MACE-MPA-0 (machine-learned potential) run on orthorhombic BaLi₂Al (Cmcm, orthorhombic) finished: cell volume per atom = 28.4 Å^3/atom